First-principles data

Formula  Symmetry  System  Theory  Remark  Result  lab value
WFe2Ni  I-4m2  (100) surface, 3.6 Å film  DFT-PBEsol  -  mean density of states in a window of roughly ±0.2 eV centred on EF 1.565 states/eV per atom; spin polarization near EF -24.45 %; largest on-site spin moment 2.340 μB  -
Sr3Gd4O9  R3  neutral Gd vacancy (site 4 of 4), 32-atom cell, from the pure elements  DFT-PBEsol  -  defect formation energy 11.12 eV  -
(11-20)-oriented NiRu2Mo3 surface  P-6m2  film thickness 6.8 Å  DFT-r2SCAN  -  vacuum work function 4.24 eV  -
Fe3O4  Amm2  Sc-for-Fe substitution (Sc_Fe) (site 1 of 2), 1 of 18 replaced  DFT-PBEsol  doubtful: the cell isn't fully relaxed  substitution energy -5.97 eV  -
Ni3Ti-type Pt3Ti  -  Cu-for-Pt substitution (Cu_Pt) (site 2 of 2), 1 of 24 replaced  r2SCAN+SOC  -  mean density of states in a window of roughly ±0.4 eV centred on EF 0.510 states/eV per atom  -
CoNa2S2  Ibam  Sb-for-S substitution (Sb_S), 1 of 12 replaced  DFT (LDA)  -  mean density of states in a window of roughly ±0.4 eV centred on EF 0.741 states/eV per atom; spin polarization near EF -17.75 %; net spin magnetisation per cell 10.25 μB; largest on-site spin moment 1.734 μB  -
GeO2  C2/m  (110) surface, 11.3 Å film  DFT-r2SCAN  -  surface formation energy 1.89 J m⁻²  -
(11-20)-oriented AuLaO surface  R-3m  film thickness 6.1 Å  DFT-HSE06  -  conduction band minimum below the vacuum level 2.39 eV  -
AuNaI4O12  P1  Mo-for-I substitution (Mo_I) (site 2 of 4), 1 of 8 replaced  DFT-r2SCAN  -  net spin magnetisation per cell 1 μB; largest on-site spin moment 0.491 μB  -
SnSi7C2Ge6  Imm2  neutral Sn-on-Si antisite (next to 4 Ge), 32-atom cell  HISS  -  mean density of states in a window of roughly ±0.4 eV centred on EF 0.105 states/eV per atom  -
ZrPd9Sb2  P4/mmm  -  AM05  -  mean density of states in a window of roughly ±0.4 eV centred on EF 0.473 states/eV per atom  -
CdCeCsSe3  Cmcm  Ba-for-Cs substitution (Ba_Cs), 1 of 6 replaced  PBEsol+SOC  doubtful: the moment doesn't fit the electron count, so bands are partly filled on this k-mesh  net spin magnetisation per cell 6.439 μB; largest on-site spin moment 0.984 μB; largest orbital moment magnitude on any atom 0.783 μB  -
(001)-oriented PdRb2H2 surface  I4/mmm  film thickness 6.3 Å  GW (G₀W₀@r2SCAN)  doubtful  computed minimum direct band gap 2.835 eV  -
rutile (TiO2)  -  (001) slab, film thickness 5.9 Å  DFT-PBEsol  -  surface formation energy 1.10 J m⁻²  TiO2 (rutile, P42/mnm): mean surface energy = 2.2 J/m² (anhydrous surface)
NbFe3Ga2  P-3m1  -  DFT-r2SCAN  -  mean density of states in a window of roughly ±0.4 eV centred on EF 0.735 states/eV per atom; spin polarization near EF -45.22 %; largest on-site spin moment 2.639 μB  -
Mo2TiGe6  C222  -  HSEsol  -  mean density of states in a window of roughly ±0.4 eV centred on EF 0.263 states/eV per atom  -
(100)-oriented Ru2Mg2P surface  P4/mbm  film thickness 6.0 Å  HSEsol  doubtful: the k-mesh, or the interpolation on it, may be too coarse  vacuum work function 3.52 eV  -
InAgMg2Se4  Cm  -  DFT-HSE06  -  formation energy -0.96 eV/atom  -
IrCo14Ni  P4/mmm  neutral Co vacancy (site 5 of 5), 32-atom cell  DFT-PBEsol  -  mean density of states in a window of roughly ±0.4 eV centred on EF 1.241 states/eV per atom; spin polarization near EF -49.67 %; net spin magnetisation per cell 46.15 μB; largest on-site spin moment 1.819 μB  -
MgCuAs  P3m1  -  DFT-PBEsol  -  mean density of states in a window of roughly ±0.2 eV centred on EF 0.141 states/eV per atom  -
ordered GeTe0.25S0.75Se  P1  -  rev-vdW-DF2  -  average electron effective mass 0.50 mₑ  -
(11-20)-oriented ZnCo3 surface  P-6m2  film thickness 5.0 Å  DFT-PBEsol  -  mean density of states in a window of roughly ±0.2 eV centred on EF 1.081 states/eV per atom; largest on-site spin moment 1.879 μB  -
zircon-type LuVO4  I41/amd  -  SCAN+rVV10  -  median of the energy distribution of optical transitions 7.283 eV  -
BiScMg2O6  R3  Y-for-Sc substitution (Y_Sc), 1 of 7 replaced  DFT-r2SCAN  -  substitution energy 0.16 eV  -